{"compound": "CaSiP2", "space_group": "I-42d, No. 122", "method": "HSE06", "energy of formation [eV per atom]": -0.75}
{"compound": "monoclinic cupric fluoride", "space_group": "P21/c, No. 14", "method": "HSE06", "energy of formation [eV per atom]": -1.86, "expt.": "formation enthalpy -126.9 kcal/mol, or -1.834 eV/atom (298 K)"}